the aqueous oxidation of the Si-Si bond of SiH2(OH)-SiH(SiH3)2 (a cluster model of silicon) by peracetic acid, 3 further explicit waters, etchant at 1 mol/L, an alternative to the lowest path found, multistep oxidation by r²SCAN-D4/SMD//B3LYP-D4 (remark: this method missed its lab check) → largest free energy barrier at 25 °C measured from the reactants or any preceding minimum 57.0 kJ/mol
Ru(0001): cyclo[C(CHCH3)CHCHCHCHCH]* → cyclo[C(CHCH2)CHCHCHCHCH]* + H* by optB88-vdW//rev-vdW-DF2 (remark: not checked against measurements) → ΔE of reaction with adsorbates at infinite separation -0.20 eV
a-HfO2 with an areal fluorine density of 6.7×10¹⁴ cm⁻², reaction Hf(HCOO)2* + F* + HCOOH(g) → Hf(HCOO)3* + HF(g) at a top Hf atom (originally bonded to 5 F and 1 O), 1.19 nm² cell by ωB97M-V//r²SCAN+rVV10 (remark: not checked against measurements; a state may be metastable; one patch of a glass that a learned potential made; the surface is metastable, as it has a lower form) → reaction energy of the ligand's uptake 0.07 eV
clean Cu(100), ordered monolayer of the alkyne C6H10 (R-C≡CH → RCC* + ½ H2, R = butyl) by optB88-vdW on rev-vdW-DF2 geometries (remark: not checked against measurements; a small difference, which magnifies errors) → ΔE per added molecule (3.94 → 4.51 molecules/nm², ΔE < 0 favorable) -1.2 eV, ΔE per added molecule (4.51 → 5.26 molecules/nm², ΔE < 0 favorable) -1.1 eV
isolated Al2O3(-201) slab of 6 cation layers built from the θ phase (C2/m), indexed on a 11.8 × 2.9 × 5.6 Å cell, bare by LDA on r²SCAN+rVV10 geometries (remark: not checked against measurements) → E_surf (mean of both faces) 1.5 J m-2, energy relative to the bulk α (corundum, R-3c) phase 438.0 meV per cation, energy of the crystal that it was cut from relative to the bulk α (corundum, R-3c) phase 127.8 meV per cation, size of the vacuum-level shift from one face to the other 0.00 eV
gaseous CF3OO, name: trifluoromethylperoxyl radical by CCSD(T)//ωB97X-D3(BJ) (remark: not checked against measurements) → ionization energy without geometry relaxation 12.11 eV, adiabatic ionization energy (cation is a weakly bound complex of fragments) 10.51 eV, vertical electron affinity (VEA) 1.63 eV, E(neutral) − E(anion) at the anion's equilibrium geometry 3.10 eV
gas-phase dissociative ionization e⁻ + GaBr3(SMe2) → GaBr2(SMe2)⁺ + Br + 2 e⁻ by ωB97M-V//ωB97X-D3(BJ) (remark: not checked against measurements) → thermodynamic threshold (T = 0 K) 10.06 eV
gas-phase reaction HfCp2Cl2 + cyclo[NHSiH2NHSiH2] → Hf(cyclo[NSiH2NHSiH2])CpCl2 + CpH, second reactant: a molecular model of a silazane ring of two Si; surface modeled: silicon nitride by ωB97M-V//ωB97X-D3(BJ) → transmission coefficient κ (Eckart tunneling, highest TS, 100 °C) 2.8, transmission coefficient κ (Eckart tunneling, highest TS, 200 °C) 1.8, transmission coefficient κ (Eckart tunneling, highest TS, 300 °C) 1.5, transmission coefficient κ (Eckart tunneling, highest TS, 400 °C) 1.3